Within harmonic transition-state theory on rev-vdW-DF2, the reaction RuO(MeCp)* → Ru(MeCp)* + O* on Ru(0001) (remark: this method missed its lab check on barriers) is found to have a log10 of the forward rate constant in s⁻¹ (200 °C) of 11.1, a log10 of the forward rate constant in s⁻¹ (300 °C) of 11.4, a log10 of the forward rate constant in s⁻¹ (400 °C) of 11.6 and a log10 of the backward rate constant in s⁻¹ (300 °C, per site at unit coverages) of 5.5.
Within r2SCAN meta-GGA, an aluminum–oxygen divacancy in theta-Al2O3 (lowest-energy configuration for each charge state) (remark: not checked against measurements) is found to have a relaxation volume (charge +1, Fermi level at the valence band top) of -1.7 Å³ and a relaxation volume (charge +1, Fermi level at the conduction band bottom) of 5.5 Å³.